Calculated properties

## 3C-SiC (F-43m), F on C's site, net spin 1 μB at charge +2 and 0 μB at charge +1
HISS results
remark: one vibration describes it poorly; such barriers missed their lab check, and real ones can be far lower
classical capture barrier from the configuration-coordinate curves (hole capture at charge +1): 0.04 eV
Marcus capture barrier (hole capture at charge +1): 0.11 eV

## gaseous GeMe2I, name: iododimethylgermanium
binary-encounter-Bethe (BEB) theory on G0W0 levels//ωB97X-D3(BJ) results
remark: not checked against measurements
electron-impact ionization rate coefficient (Maxwellian electrons, kT = 2 eV): 9.2e-16 m³/s
electron-impact ionization rate coefficient (Maxwellian electrons, kT = 3 eV): 6e-15 m³/s
electron-impact ionization rate coefficient (Maxwellian electrons, kT = 5 eV): 3.2e-14 m³/s
electron-impact ionization rate coefficient (Maxwellian electrons, kT = 10 eV): 1.4e-13 m³/s

## gas-phase dissociation AcOnBu → CH3C(O)OCH2 + nPr, parent molecule: butyl acetate
CCSD(T)//ωB97X-D3(BJ) results
remark: not checked against measurements; a structure keeps a stray imaginary mode
bond dissociation energy at 0 K: 3.79 eV

## α-GaN, vacancy–S complex (V_{Ga}–S_{N}), charge +1, C3v symmetry, local vibrational mode: the only one, 2-fold degenerate, in a phonon gap
RPBE at r²SCAN's lattice results
remark: its lab check passed, but had no case like this; the ground state's spin is unsure
harmonic wavenumber: 338 cm-1

## β-Ga2O3, H–N complex (H_{i}–N_{O}), on the O site with 3 Ga neighbours at a mean 1.91 Å, net spin 1 μB at charge +3 and 0 μB at charge +2, in a metastable form at charge +2
HISS + one-dimensional multiphonon theory with HSE06 coupling results
remark: the pair isn't bound at some charges; other routes probably dominate; depends on where the coupling is taken; such values missed their lab check badly, and real capture can be far faster
direct multiphonon capture cross-section at 300 K (electron capture at charge +3): 2.5e-18 cm²

## cubic BN (F-43m) with Be on 1.56% of the B sites (1.3×10²¹ cm⁻³), periodic array of neutral dopants, at the undoped r2SCAN lattice
r²SCAN results
remark: not checked against measurements
change from spin-orbit coupling in the Fermi level's depth in the band (undoped host with as many holes in rigid bands): 0.007 eV

## reaction Cu(CH3CH(CH2)CH3)* → Cu(CH3C(CH2)CH3)* + H* on Al/Cu-terminated η2-CuAl(001) (axes b < c < a)
harmonic transition-state theory on r²SCAN+rVV10//rev-vdW-DF2 results
remark: the same calculation in rev-vdW-DF2 missed its lab check on barriers; the barrier may be too low, as DFT didn't follow the whole path
log10 of the forward rate constant in s⁻¹ (200 °C): 6.2
log10 of the forward rate constant in s⁻¹ (300 °C): 7.4
log10 of the forward rate constant in s⁻¹ (400 °C): 8.3
log10 of the backward rate constant in s⁻¹ (300 °C, per site at unit coverages): 10.3

## the reaction HfH(NH)Cl* → HfHCl* + NH* on Hf/N-terminated HfN(100)
RPBE//rev-vdW-DF2 results
remark: this method puts whole depositions too far uphill
reaction energy (each species adsorbed separately): 1.65 eV

## HfZrO4 (Pc), Al on Zr's site next to La on Hf's site, polar orthorhombic phase, Hf and Zr in alternate (001) planes, charge -1, spin 1/2, about C1 symmetry, nucleus: Zr with 7 O at 2.02 to 2.36 Å, 3.66 Å from the atom with the most spin
HSE results
remark: this charge is never the stable one; the isotropic part is numerically unsure by about 3 MHz; the isotropic part lacks core polarization
isotropic ⁹¹Zr hyperfine coupling a: 1.96 MHz

## a-GaZnO (Ga:Zn = 5:1), Ga atom (bonded to 4 O; to 5 O without the defect; 2.71 Å from the defect) at interstitial H (charge -1; as H on metal; nearest metals Ga at 1.6 Å, Ga at 2.6 Å, Ga at 2.7 Å, Ga at 2.8 Å and Zn at 2.9 Å)
LAK on r²SCAN geometries results
remark: such values missed their lab check; a learned potential made the glass; usually not the lowest form at this charge
quadrupole coupling C_Q of ⁷¹Ga: 20.1 MHz

## Ta2N (P-3m1), free-standing 2.94 nm thick (0001) film, 18 atomic layers, both faces Ta-terminated and cut 1.26 Å above the next N layer, 300 K, current along [11-20]
PBEsol + non-self-consistent spin-orbit coupling on rescaled r²SCAN geometries results
remark: not checked against measurements
ballistic conductance per width: 20.2 G₀/nm
ballistic conductance per cross-sectional area: 0.535 ×10¹⁵ S/m²
ratio to the bulk's ballistic conductance per area: 0.816
ratio to the bulk's conductivity (at the same constant relaxation time): 0.607

## amorphous In-Ga-Zn oxide (In:Ga:Zn = 2:1:1), In atom (bonded to 6 O; 3.97 Å from the defect) at an O vacancy holding one H (charge +1; as H on metal; the missing O was bonded to 1 In, 2 Ga and 1 Zn; nearest metals Ga at 1.8 Å, Zn at 1.8 Å, In at 2.2 Å, Ga at 2.9 Å and In at 3.7 Å)
HSE06 on r²SCAN geometries results
remark: such values missed their lab check, which had only other elements; a learned potential made the glass
quadrupole coupling C_Q of ¹¹⁵In: 144 MHz

## second transition state in the aqueous cleavage of the Si-O bond of Si(NH2)(OH)2-OSiH3 (a cluster model of silicon oxynitride) by HO2⁻ (keeping its O-O bond), 3 further explicit waters, etchant at 1 mol/L, associative path; at this point: H transfer
ωB97M-V/SMD//B3LYP-D4 results
Si-O Wiberg bond order (bond to the leaving group): 0.53
intrinsic atomic orbital charge on the central Si: 1.82 e
intrinsic atomic orbital charge on the leaving O: -1.02 e

## bare monoclinic HfO2(-111), I atom (in I3Si; bonded to Si, and to Hf of the surface; one of 2 alike) of reacted SiI4 (split into I3Si (on Hf and O) and I (on Hf)), coverage 0.76 per nm²
r²SCAN+rVV10 results
remark: other products may be lower
bond length I-Si: 2.48 Å
bond length I-Hf (to the surface): 3.39 Å
height above the adsorbate-free surface's top heavy atom: 2.0 Å

## dangling bond on a Si atom bonded to three Si, with added OH, near the interface of HfSiO4 on Si(001), 0.6 Å into the Si from interface 2, the lower (001) face of Si against HfSiO4
r²SCAN results
remark: one site in one model; the site was built around H, so may be tight; a lower structure may be missing; its depth differs with its charge; not checked against measurements
binding energy (positive if bound) relative to a free OH radical (charge 0 before and after): 4.80 eV
binding energy (positive if bound) relative to a free OH radical (Fermi level at the VBM of Si): 4.80 eV
binding energy (positive if bound) relative to a free OH radical (Fermi level at mid-gap of Si): 4.80 eV
binding energy (positive if bound) relative to a free OH radical (Fermi level at the CBM of Si): 4.64 eV

## isolated Ti adatom on an h-BN monolayer
transition-state theory on rev-vdW-DF2 with r²SCAN+rVV10's prefactor results
remark: the same calculation in r2SCAN+rVV10 missed its lab check on barriers
rate per path of hopping in the easiest direction (25 °C): 2.8e+09 s⁻¹
rate per path of hopping in the easiest direction (100 °C): 1.3e+10 s⁻¹
rate per path of hopping in the easiest direction (250 °C): 7.2e+10 s⁻¹
rate per path of hopping in the easiest direction (400 °C): 1.9e+11 s⁻¹

## a-InGaO (In:Ga = 3:1), In atom (bonded to 5 O; 3.51 Å from the defect) at an O vacancy holding two H (charge +2; as one H on metal and a hydroxyl; the missing O was bonded to 2 In and 2 Ga; nearest metals Ga at 1.8 Å, In at 2.4 Å, Ga at 2.4 Å, In at 2.4 Å and Ga at 3.4 Å)
r²SCAN results
remark: such values missed their lab check, which had only other elements; a learned potential made the glass
quadrupole coupling C_Q of ¹¹⁵In: -244 MHz
field-gradient asymmetry η: 0.87

## gaseous Ti(CH2tBu)Cl3, name: trichloro(neopentyl)titanium
binary-encounter-Bethe (BEB) theory on G0W0 levels//ωB97X-D3(BJ) results
remark: not checked against measurements
electron-impact ionization rate coefficient (Maxwellian electrons, kT = 2 eV): 4.6e-16 m³/s
electron-impact ionization rate coefficient (Maxwellian electrons, kT = 3 eV): 4.6e-15 m³/s
electron-impact ionization rate coefficient (Maxwellian electrons, kT = 5 eV): 3.4e-14 m³/s
electron-impact ionization rate coefficient (Maxwellian electrons, kT = 10 eV): 1.9e-13 m³/s

## amorphous InGaZnO4, Zn atom (bonded to 4 O; 2.30 Å from the defect) at an O vacancy with one H 4.1 Å away (charge -1; as H on metal; the missing O was bonded to 2 Ga and 1 Zn; the metals nearest to the vacant site are In at 2.0 Å, In at 2.1 Å, In at 2.4 Å, Ga at 2.8 Å and Ga at 3.5 Å)
r²SCAN results
remark: not checked against measurements; a learned potential made the glass; it may ionize in a larger cell; metals trap two of the electrons, and in HSE06 such forms are almost never as stable as charge +1; without the cell's charged background, about 0.2 eV higher per unit of positive charge; with the core hole its sign may differ
initial-state Zn 1s binding-energy shift (relative to its element's mean in the defect-free film): 0.21 eV
initial-state Zn 1s binding-energy shift (relative to the same atom without the defect): -0.30 eV

## chlorine-passivated Si(100)-2×1 surface with a single Cl on every dimer atom, surface Si atom (bonded to 3 Si, and to Si of the adsorbate; 1.9 Å below the adsorbate-free surface's top heavy atom) beside reacted SiCl2 (turned into Cl3Si (with Cl from the slab, on Si)), coverage 0.85 per nm²
r²SCAN on r²SCAN+rVV10 geometries results
remark: other products may be lower
Bader charge of Si (ground state): 0.07 e
Bader charge of Si (with the core hole, counting its charge): -1.42 e

## loss of one O atom from adsorbed POF3 to the Pt(111) surface, leaving PF3* and O*
RPBE//rev-vdW-DF2 results
remark: not checked against measurements
reaction energy (each species adsorbed separately): 0.48 eV

## loss of H⁺ from [Ru(HSO4)(H2O)5]⁺ to give [Ru(SO4)(H2O)5] in water, ligand, in any protonation state: sulfate
LC-ωPBE-D3(BJ)/SMD//B3LYP-D4 with no outer waters and a literature proton hydration energy results
remark: the same calculation in ωB97M-V/SMD missed its lab check; the method's mean absolute error on like measurements is 4.1 log units; a structure keeps a stray imaginary mode
pKa at 25 °C: -2.1

## zincblende GaP, As–vacancy pair moving on the P sublattice, path: the lowest for long-range travel, charge -1
r²SCAN results
remark: a rival form or path lies close; it may have changed its form; not checked against measurements
migration barrier at -2% biaxial strain in the (001) plane in the most favourable orientation: 2.678 eV

## the gas-phase dissociation TeMePh → TePh + CH3
PBE0-D3(BJ)//ωB97X-D3(BJ) results
remark: not checked against measurements
bond dissociation energy at 0 K: 2.13 eV

## amorphous phase of In-Ga-Zn-O with 1:3:2 cation stoichiometry, Ga atom (bonded to 4 O at 1.84 to 1.87 Å), defect-free, quenched sample 6
HSE06 on r²SCAN geometries results
remark: such values missed their lab check; a learned potential made the glass
quadrupole coupling C_Q of ⁷¹Ga: 19.6 MHz

## BCl3 on alpha-Al2O3(1-102) bearing 4.1 singly coordinated OH and 4.1 bridging OH per nm², coverage 0.82 per nm², intact
r²SCAN+rVV10 results
shortest bond from adsorbate Cl to surface Al: 2.46 Å
shortest bond from adsorbate B to surface O: 1.46 Å
shortest hydrogen bond (O-H···Cl, from the surface's H to the acceptor): 2.28 Å
largest change in B-Cl bond length on adsorption: 0.192 Å

## amorphous phase of In-Ga-Zn-O with 1:1:4 cation stoichiometry, Zn atom (bonded to 4 O; 3.55 Å from the defect) at an O vacancy (charge +2; the missing O was bonded to 1 In and 3 Zn; nearest metals Zn at 1.8 Å, Zn at 2.0 Å, Zn at 2.2 Å, In at 2.4 Å and Ga at 3.5 Å)
r²SCAN results
remark: not checked against measurements; a learned potential made the glass; without the cell's charged background, about 0.2 eV higher per unit of positive charge; with the core hole its sign may differ
initial-state Zn 1s binding-energy shift (relative to its element's mean in the defect-free film): 0.24 eV
initial-state Zn 1s binding-energy shift (relative to the same atom without the defect): -0.14 eV

## rutile (O2Ti), Ti-site Tc, net spin 1 μB at charge +2 and 2 μB at charge +1
HSE results
remark: depends on the cell's size; the host also self-traps holes; such energies were too low in their lab check
vertical emission energy if radiative (hole capture at charge +1): 0.51 eV
vertical photoionization energy (hole release from charge +2): 2.35 eV

## thermal ALD of IrAl on Al/Ir-terminated IrAl(110) from Ir(EtCp)(cod), then Al(C2H5)3, doses: 10 Pa for 2 s then 100 Pa for 10 s, with 5 s purges, cod: 1,5-cyclooctadiene
a mean-field microkinetic model on optB88-vdW//rev-vdW-DF2 (worse than guessing on published processes) results
remark: this model missed its lab check; the model has no sink for the precursor's carbon, so any that stays limits growth; no growth of IrAl; that may be false, as this functional puts deposition too far uphill
net Al growth per cycle (300 °C): 0.0082 atoms/nm²
net Ir growth per cycle (300 °C): 0.00 atoms/nm²

## amorphous phase of In-Ga-Zn-O with 2:1:2 cation stoichiometry, Zn atom (bonded to 4 O; 3.70 Å from the defect) at an O vacancy holding two H (charge 0; as two H on metals; the missing O was bonded to 1 In, 1 Ga and 1 Zn; nearest metals Ga at 1.7 Å, Zn at 2.1 Å, In at 2.2 Å, Zn at 3.4 Å and Ga at 3.5 Å)
r²SCAN results
remark: such values missed their lab check; a learned potential made the glass
quadrupole coupling C_Q of ⁶⁷Zn: 20.1 MHz
field-gradient asymmetry η: 0.57

## the aqueous cleavage of the Hf-O bond of Hf(OH)3-OZr(OH)3 (a cluster model of doped or mixed HfO2) by HF2⁻, 3 further explicit waters, etchant at 1 mol/L, a path on which the metal first binds the new group
LC-ωPBE-D3(BJ)/SMD//B3LYP-D4 results
remark: this method missed its lab check; includes the metal's uptake of water; the metal may hold too few waters; forms with a further bridge, which can be much lower, were left out
Gibbs energy of the reactant complex relative to the separated reactants (25 °C): -65.3 kJ/mol
Gibbs energy of the first transition state relative to the separated reactants (Hf-F forms and H transfer, 25 °C): -53.1 kJ/mol
Gibbs energy of the first intermediate relative to the separated reactants (with the bond whole and a new group other than water on the metal, 25 °C): -126.2 kJ/mol
Gibbs energy of the second transition state relative to the separated reactants (Hf-F forms, 25 °C): -94.5 kJ/mol
Gibbs energy of the second intermediate relative to the separated reactants (with the bond whole and a new group other than water on the metal, 25 °C): -166.2 kJ/mol
Gibbs energy of the third transition state relative to the separated reactants (Hf-O breaks, 25 °C): -110.2 kJ/mol

## a shorted capacitor of polar (Pca21) Hf0.5Zr0.5O2 (001) between O-ended IrO2(100) electrodes, 8 cation planes thick, ordered alloy, rutile IrO2 strained to fit the film, abrupt single-domain model, polarization counted from cubic fluorite, with 1 O removed for each outermost cation at its top interface, polarized away from the top interface
r²SCAN+rVV10 results
remark: not checked against measurements; an electrode reconstructed; the reference film became distorted at an interface
shift of the top interface's electron barrier from the stoichiometric interface's: -1.22 eV